Calculations on iodine abstraction by the Si-terminated NiSi2(111) surface (SiI3N(C(CH3)(NCH(CH3)2))(CH(CH3)2)* → SiI2N(C(CH3)(NCH(CH3)2))(CH(CH3)2)* + I*) with RPBE//rev-vdW-DF2 (remark: the barrier may be too low, as DFT didn't follow the whole path) yield an apparent activation barrier, referenced to the gas-phase reactant of 1.52 eV.
Calculations on an N atom (bonded to 3 Si at 1.73 to 1.86 Å; 3.0 Å from the defect's centre; 3.9 Å into the amorphous Si3N4 from the interface at the N face (000-1) of Al0.25Ga0.75N) at an N vacancy (charge +2; spin moment 1 μB; 1.8 Å into the amorphous Si3N4 from the interface at the N face (000-1) of Al0.25Ga0.75N) in a stack of Si3N4/Al0.25Ga0.75N (polar faces) with HSE06 ΔSCF (remark: atoms' shifts narrowly missed their lab check; one small model of the interface; the mean of any spin-split line) yield a N 1s CLS vs. the same atom with the defect absent of 1.07 eV.